Calculated properties

Calculations on fcc Cu [111]-tilt asymmetric GB (0 1 -1)/(1 5 -6) (8.9°) with DFT (PBEsol) (remark: not checked against measurements; a lower structure may exist; may depend on the cell's size) yield a specific grain boundary energy of 0.56 J/m^2.
With r2SCAN meta-GGA, we obtain for the Σ25 (534)[11-2] symmetric tilt grain boundary in bcc Ta (remark: this method missed its lab check) a specific grain boundary energy of 1.272 J/m^2 and an excess volume per unit area of 0.12 angstrom.
Calculations on the asymmetric 41.0° grain boundary (1 -11 7)/(3 -3 1) (Σ57) in fluorite NiSi2 with RPBE (remark: not checked against measurements) yield a specific grain boundary energy of 0.82 J/m^2.
Calculations on the (11-23)[1-100] symmetric tilt grain boundary in AlB2-type TiB2 with RPBE (remark: not checked against measurements) yield an interfacial energy of the grain boundary of 2.985 J/m^2.
Calculations on the (102) twin in C54 TiSi2 (with a the shortest axis and c the longest) with DFT (PBEsol) (remark: not checked against measurements) yield an interfacial energy of the grain boundary of 1.092 J/m^2.
Calculations on the asymmetric 90° grain boundary (1 0 -3)/(-5 3 6) in Os2Al3-type Ru2Al3 with RPBE (remark: not checked against measurements) yield a specific grain boundary energy of 1.42 J/m^2.
With RPBE, we obtain for WSi2 (C11b), (107)[010] symmetric tilt grain boundary (remark: not checked against measurements) an interfacial energy of the grain boundary of 2.080 J/m^2.
With DFT (PBEsol), we obtain for the Σ41 (338)[1-10] symmetric tilt grain boundary in bcc Mo (remark: the same calculation in r2SCAN missed its lab check) an interfacial energy of the grain boundary of 1.837 J/m^2.
With RPBE, we obtain for the Σ21 (4-21)[11-2] symmetric tilt grain boundary in L12 Al3Sc (remark: not checked against measurements) an interfacial energy of the grain boundary of 0.888 J/m^2.
With RPBE, we obtain for the Σ99 (557)[1-10] symmetric tilt grain boundary in rock-salt TiN (remark: not checked against measurements) an interfacial energy of the grain boundary of 2.100 J/m^2.
Calculations on the asymmetric 41.0° grain boundary (1 -11 7)/(3 -3 1) (Σ57) in fcc Rh with DFT (PBEsol) (remark: not checked against measurements) yield a specific grain boundary energy of 1.73 J/m^2.
Calculations on the Σ37 (750)[001] symmetric tilt grain boundary in bcc Nb with RPBE (remark: the same calculation in r2SCAN missed its lab check) yield an interfacial energy of the grain boundary of 0.787 J/m^2.
Calculations on the 60° (-9 3 4)/(-5 -1 20) asymmetric grain boundary in C11b MoSi2 with DFT (PBEsol) (remark: not checked against measurements; a lower structure may exist) yield a specific grain boundary energy of 1.69 J/m^2.
Calculations on the Σ7 (41-50) twin boundary in WC-type MoP with DFT (PBEsol) (remark: not checked against measurements) yield an interfacial energy of the grain boundary of 1.160 J/m^2.
With DFT (PBEsol), we obtain for a (012) twinning interface in monoclinic HfO2 (remark: not checked against measurements; a lower structure may exist; may depend on the cell's size; the boundary is a wide layer) an interfacial energy of the grain boundary of 1.559 J/m^2.
With DFT (PBEsol), we obtain for the [001] symmetric tilt Σ25(430) grain boundary in fcc-Ir (remark: the same calculation in r2SCAN missed its lab check) an interfacial energy of the grain boundary of 1.925 J/m^2.
Calculations on the Σ33 (225)[1-10] symmetric tilt grain boundary in rock-salt MgO with r2SCAN meta-GGA (remark: not checked against measurements) yield an interfacial energy of the grain boundary of 2.585 J/m^2 and an excess volume per unit area of 1.08 angstrom.
With DFT (PBEsol), we obtain for the β-Ga2O3 (111) twin boundary (remark: not checked against measurements) an interfacial energy of the grain boundary of 0.664 J/m^2.
With RPBE, we obtain for (11-26)[1-100] symmetric tilt grain boundary in hcp Ru (remark: the same calculation in r2SCAN missed its lab check) an interfacial energy of the grain boundary of 1.737 J/m^2.
Calculations on the (10-13) twin boundary in WC-type WC with r2SCAN meta-GGA (remark: not checked against measurements) yield a specific grain boundary energy of 2.813 J/m^2 and an excess volume per unit area of 0.07 angstrom.
With DFT (PBEsol), we obtain for the asymmetric Σ3 [1-10] tilt boundary with (11-1) and (-1-15) boundary planes in IrAl with the CsCl structure (remark: not checked against measurements) an interfacial energy of the grain boundary of 0.829 J/m^2.
With DFT (PBEsol), we obtain for the (102)[010] symmetric tilt grain boundary in β-Sn (remark: the same calculation in r2SCAN missed its lab check; a lower structure may exist; may depend on the cell's size; sensitive to the k-points) an interfacial energy of the grain boundary of 0.297 J/m^2.
With RPBE, we obtain for the Σ61 (650)[001] symmetric tilt grain boundary in fcc Al (remark: the same calculation in r2SCAN missed its lab check) an interfacial energy of the grain boundary of 0.312 J/m^2.
Calculations on asymmetric Σ3 (11-1)/(-1-15) tilt boundary about [1-10] in face-centred cubic silver with DFT (PBEsol) (remark: the same calculation in r2SCAN missed its lab check; a lower structure may exist; may depend on the cell's size; the boundary is a wide layer) yield an interfacial energy of the grain boundary of 0.522 J/m^2.
Calculations on the Σ21 (111) twist grain boundary in diamond-cubic Si with r2SCAN meta-GGA (remark: not checked against measurements) yield an interfacial energy of the grain boundary of 0.607 J/m^2 and an excess volume per unit area of 0.16 angstrom.
Calculations on a twin boundary on the (30-32) plane of WC-type TaN with r2SCAN meta-GGA (remark: not checked against measurements; a lower structure may exist) yield a specific grain boundary energy of 2.511 J/m^2 and an excess volume per unit area of 0.47 angstrom.
Calculations on the symmetric Σ59 [1-10] (553) tilt grain boundary of fcc-Au with DFT (PBEsol) (remark: the same calculation in r2SCAN missed its lab check) yield an interfacial energy of the grain boundary of 0.483 J/m^2.
Calculations on the asymmetric Σ3 [1-10] tilt boundary with (11-1) and (-1-15) boundary planes in NiAl with the CsCl structure with DFT (PBEsol) (remark: not checked against measurements) yield an interfacial energy of the grain boundary of 0.573 J/m^2.
Calculations on the (212) twin boundary in rutile SnO2 with DFT (PBEsol) (remark: not checked against measurements) yield an interfacial energy of the grain boundary of 1.211 J/m^2.
Calculations on the twin boundary on (21-31) in hcp Os with r2SCAN meta-GGA (remark: this method missed its lab check) yield an interfacial energy of the grain boundary of 2.339 J/m^2 and an excess volume per unit area of 0.32 angstrom.
With RPBE, we obtain for the asymmetric 52.2° grain boundary (3 -4 0)/(2 -11 10) (Σ75) in CsCl-type RuAl (remark: not checked against measurements) a specific grain boundary energy of 1.5 J/m^2.
Calculations on the Σ3 (112)[1-10] symmetric tilt grain boundary in CsCl-type RhAl with DFT (PBEsol) (remark: not checked against measurements) yield an interfacial energy of the grain boundary of 0.606 J/m^2.